First-principles data

| formula | symmetry | system | theory | remark | result |
|---|---|---|---|---|---|
| Ru | P63/mmc | Al-P pair (Al on Ru's site and P on Ru's site), 96-site supercell, 4.25 Å apart, on lattice sites 4.27 Å apart, sharing 3 host neighbours | r2SCAN | - | d_min(P-Ru) 2.58 Å; displacement of P from the ideal lattice site 0.05 Å |
| P substituting for Ru at the Σ9 (221)[1-10] symmetric tilt grain boundary in CsCl-type RuAl | - | 3.75 solute atoms per nm² | r2SCAN | the solute changed the boundary's structure | closest P-Ru approach 2.31 Å; closest P-Al approach 2.43 Å; P solute Bader net charge -0.94 e; expansion normal to the boundary relative to the clean boundary 0.19 Å |